Sc6Zr2Ag, (10-10) film, about 15 Å thick (on the ordered crystal's own axes), with Hf for the outermost Sc
functional: HSE06
density of states within about 0.2 eV of the Fermi level: 1.077 states/eV per atom

HfTaSSe₃ (P3m1), neutral Ta-on-Hf antisite (TaHf), supercell of 24 atoms
functional: r2SCAN+D3(BJ)
density of states within about 0.4 eV of the Fermi level: 0.419 states/eV per atom

Ti₄Ag₃ (1 1 0) surface (I4/mmm), 4.1 Å thick film
functional: EAM (force field)
surface energy: 1.26 J/m2

Mg₂ScZn (P4mm)
functional: optB88-vdW
density of states within about 0.4 eV of the Fermi level: 0.704 states/eV per atom

TaS₂ (R3̄m), Sn replacing Ta (SnTa), site fraction 1/8
functional: optB88-vdW
remark: doubtful: it includes the strain energy of another functional's geometry
substitution energy: 3.13 eV

La₈PtAu₂ (C2/m)
functional: r2SCAN+D3(BJ)
remark: doubtful: it includes the strain energy of another functional's geometry
energy of formation: -0.55 eV/atom

In₃AlAs₂Sb₂ (Fmm2), neutral missing In atom (VIn) (site 2 of 2), 32-atom supercell, referenced to the pure elements
functional: rev-vdW-DF2
remark: doubtful: it includes the strain energy of another functional's geometry
defect formation energy: 2.15 eV

Ti₅Pt₃ (P4̄m2), Cu replacing Pt (CuPt) (12-fold site), site fraction 1/12
functional: r²SCAN
lattice constant a: 4.952 Å
lattice constant c: 5.060 Å
mean distance from the doped site to its 12 nearest neighbours: 2.779 Å
change in volume per atom: -0.447 %

BaNbAs (P4/nmm)
functional: rev-vdW-DF2
density of states within about 0.4 eV of the Fermi level: 0.456 states/eV per atom

Cu₄Ga₃AlO₈ (P3̄m1)
functional: MACE-MPA-0 (machine-learned potential)
shear modulus (Hill average): 58.54 GPa
Young's modulus (Hill average): 154.5 GPa
elastic constant C11: 214.6 GPa
elastic constant C12: 75.59 GPa
elastic constant C13: 85.31 GPa
elastic constant C33: 420.3 GPa

La₂ScIr₄Ga₃ (C222), Ba replacing La (BaLa), site fraction 1/6
functional: vdW-DF
remark: doubtful: it includes the strain energy of another functional's geometry
substitution energy: 0.95 eV

Au₂Cu₂SnSb (1 0 0) surface (I4mm), 6.2 Å thick film
functional: PBEsol
remark: doubtful
density of states within about 0.2 eV of the Fermi level: 0.343 states/eV per atom

Ga₇AlP₃As₅ (Cm), N replacing P (NP) (site 3 of 3), site fraction 1/6
functional: r²SCAN
calculated widest gap near the Fermi level: 0.656 eV
calculated gap between filled and empty levels: 0.656 eV

PtV2S6 (C2/m), sheet, 1 layer
functional: HSE06+D3(BJ)
density of states within about 0.2 eV of the Fermi level: 0.125 states/eV per atom

In₈Te₃Se₄S (P3m1), Br replacing Se (BrSe) (site 3 of 4), site fraction 1/12
functional: r2SCAN+D3(BJ)
remark: doubtful
substitution energy: 0.78 eV

Co₃AsO₈ (R3̄m), Bi replacing As (BiAs), site fraction 1/4
functional: PBEsol
density of states within about 0.4 eV of the Fermi level: 0.694 states/eV per atom
spin polarisation near the Fermi level: -61.62 %
net spin moment of the cell: 8 μB
largest spin moment on one atom: 0.522 μB

Ba₈RhAu₂Cu (P2/m)
functional: r²SCAN
lattice constant a: 7.611 Å
lattice constant b: 9.515 Å
lattice constant c: 7.705 Å

IrAsTe (0 0 1) surface (P2₁/c), 12.4 Å thick film
functional: r²SCAN
electron affinity: 4.57 eV

InSn2Br5 (Fmmm), Zn substituting for In, 1 in 4
functional: r²SCAN
largest spin moment on one atom: 0.414 μB

Cu₂VSe₂S₂ (Cmm2)
functional: MS0
density of states within about 0.4 eV of the Fermi level: 0.643 states/eV per atom

Sc₂Hf₃NbN₆ (C2/m), S replacing N (SN) (site 1 of 2), site fraction 1/18
functional: MS-B86bl
remark: doubtful: it includes the strain energy of another functional's geometry
substitution energy: 2.41 eV

monoclinic Sc₂O₃
functional: revM11
calculated widest gap near the Fermi level: 11.01 eV
calculated gap between filled and empty levels: 11.01 eV
experiment: Sc2O3 (bixbyite, Ia-3): band gap 6.3 eV

Nb5Tl (Cmmm)
functional: r²SCAN
calculated band gap: 0.00 eV

La₅YP₂As₄ (C2/m)
functional: r²SCAN
density: 5.600 g/cm³
mean distance to the nearest neighbour: 3.002 Å
lattice constant a: 7.467 Å
lattice constant b: 12.93 Å
lattice constant c: 7.465 Å
β of the conventional cell: 109.6 °